1. OH-covered monoclinic HfO2(-111) (2.3 terminal OH nm⁻², 2.3 bridging OH nm⁻²), band of the Mo-O stretch of OH bonded to Hf and Mo (one mode per cell) at the reacting site after the step O-MoF5* + H2O → O-MoF4(OH)* + HF (earlier: MoF6 binds at O-H and loses F as HF), 1.3 nm² cell: rev-vdW-DF2 (remark: other bonds also changed, which the equation doesn't show; the product may have lower forms) average length of the bonds undergoing the stretching vibration 2.019 angstrom
2. (0001) surface of β-Si3N4 bearing 6.0 NH2 and 6.0 NH per square nanometer, band of the Hf-N stretch of NH2 bonded to Hf (mixed with the rock of CH3 bonded to N; 2 modes per cell) at the reacting site before the step N-Hf(NH2)(NMe2)2* + NH3 → N-Hf(NH2)2(NMe2)* + HNMe2 (earlier: Hf(NMe2)4 binds at N-H and loses NMe2 as HNMe2, then NH3 replaces the grafted group's NMe2 with NH2, releasing HNMe2), 1.5 nm² cell: r2SCAN+rVV10 average length of the bonds undergoing the stretching vibration 2.106 angstrom, Cartesian interatomic force constant along the bond 13.1 eV/Å²
3. Ge(110) surface with all other sites capped by H, band of the Ge-H stretch of GeH bonded to three Ge (one mode per cell) beside the reacting site before the step SiH3CH3(g) → SiH2CH3* + H* (at two bonded surface atoms (bare Ge and bare Ge)), 1.4 nm² cell: r2SCAN+rVV10 average length of the bonds undergoing the stretching vibration 1.550 angstrom, Cartesian interatomic force constant along the bond 14.3 eV/Å²
4. α-cristobalite SiO2(101) with a single-silanol density of 4.9 nm⁻², band of the Si-O stretch of OH bonded to Si (the lower in wavenumber of 2 such; one mode per cell) at the reacting site before the step O-Mo(NMe2)3* → O-MoH(NMe2)2* + MeN=CH2 (earlier: Mo(NMe2)4 binds at O-H and loses NMe2 as HNMe2), 1.6 nm² cell: r2SCAN+rVV10 average length of the bonds undergoing the stretching vibration 1.633 angstrom, Cartesian interatomic force constant along the bond 25.3 eV/Å²
5. bare Ru(0001), band of the Si-H stretch of SiH bonded to three Ru (one mode per cell) at the reacting site after the step SiH3(NiPr2) → SiH3* + NiPr2*, 1.0 nm² cell: rev-vdW-DF2 (remark: the product may have lower forms) average length of the bonds undergoing the stretching vibration 1.499 angstrom
6. clean (111) surface of rhodium, band of the N-N stretch of NH2 bonded to N and Rh (mixed with the wag of NH2 bonded to N and Rh; one mode per cell) at the reacting site after the step N2H4 → NHNH2* + H* (N2H4 dissociates at a bond to H), 1.0 nm² cell: r2SCAN+rVV10 (remark: the product may have lower forms) average length of the bonds undergoing the stretching vibration 1.442 angstrom, Cartesian interatomic force constant along the bond 17.0 eV/Å², participation of the named motion in the band 68 %
7. otherwise clean Si0.25Ge0.75(001)-2×1, band of the Si-H stretch of SiH bonded to three Ge (one mode per cell) at the reacting site before the step H* + H* → H2(g) (at neighbouring atoms of two dimers in one row (Si-H and Si-H)), 2.5 nm² cell: r2SCAN+rVV10 average length of the bonds undergoing the stretching vibration 1.495 angstrom, Cartesian interatomic force constant along the bond 15.9 eV/Å²
8. clean (110) surface of molybdenum, band of the antisymmetric Mo-N stretch of N bonded to two C and two Mo (mixed with the skeletal bend at N bonded to two C and two Mo; one mode per cell) at the reacting site before the step NMe2* → MeN=CH2* + H* (earlier: NMe2 is adsorbed alone), 1.1 nm² cell: rev-vdW-DF2 average length of the bonds undergoing the stretching vibration 2.205 angstrom
9. (0001)-oriented α-Al2O3 with a hydroxylated surface (15.3 bridging OH sites/nm²), band of the Mo-F stretch of F bonded to Mo (the higher in wavenumber of 2 such; one mode per cell) at the reacting site after the step O-H* + MoF6 → O-MoF5* + HF, 1.4 nm² cell: rev-vdW-DF2 (remark: the product may have lower forms) average length of the bonds undergoing the stretching vibration 1.884 angstrom
10. pristine Si(001)(2×1), band of the C-B stretch of BH2 bonded to C and Si (mixed with the Si-C stretch of C bonded to B and three Si; one mode per cell) at the reacting site after the step BH3(g) → BH2* + H* (at the two atoms of one dimer (bare Si and bare C)), 2.4 nm² cell: rev-vdW-DF2 (remark: the product may have lower forms) average length of the bonds undergoing the stretching vibration 1.559 angstrom
11. Ir(111), with a quarter layer of O in fcc hollows (2×2), band of the antisymmetric C-H stretch of CH3 bonded to C (2 modes per cell) at the reacting site after the step Ru(EtCp)2 → C14H17Ru* + H* (Ru(EtCp)2 dissociates at a C-H bond of an ethyl's CH3), 1.0 nm² cell: rev-vdW-DF2 (remark: the product may have lower forms) average length of the bonds undergoing the stretching vibration 1.103 angstrom
12. clean (110) surface of copper, band of the symmetric Cu-O stretch of O bonded to two Cu and Mo (one mode per cell) at the reacting site after the step MoO2Cl2 → MoO2Cl* + Cl*, 1.1 nm² cell: PBEsol (remark: the product may have lower forms) average length of the bonds undergoing the stretching vibration 2.040 angstrom
13. amorphous InGaZnO4 surface carrying 6.9 × 10¹⁴ OH/cm², band of the Si-N stretch of NH bonded to C and Si (mixed with the rock of SiH2 bonded to N and O; one mode per cell) at the reacting site before the step O-H* + O-SiH2(NHtBu)* → (O)2SiH2* + tBuNH2 (earlier: SiH2(NHtBu)2 binds at O-H and loses NHtBu as tBuNH2), 1.2 nm² cell: r2SCAN+rVV10 (remark: one small patch, and a learned potential made the glass) average length of the bonds undergoing the stretching vibration 1.742 angstrom, Cartesian interatomic force constant along the bond 18.2 eV/Å², participation of the named motion in the band 19 %
14. one-third dissociated H2S monolayer on zinc-blende ZnS(110) (one molecule per surface Zn, fragments SH and H), band of the S-H stretch of SH bonded to Zn (one mode per cell) at the reacting site before the step S-H* + MoO2Cl2 → S-MoO2Cl* + HCl, 1.2 nm² cell: r2SCAN+rVV10 average length of the bonds undergoing the stretching vibration 1.344 angstrom, Cartesian interatomic force constant along the bond 25.0 eV/Å²
15. AlN(10-10) fully covered with Al–NH2 and N–H groups (one adsorbate per top-layer Al or N), band of the antisymmetric Al-N stretch of NH bonded to three Al (one mode per cell) at the reacting site before the step N-H* + MoO2Cl2 → N-MoO2Cl* + HCl, 0.9 nm² cell: PBEsol average length of the bonds undergoing the stretching vibration 1.900 angstrom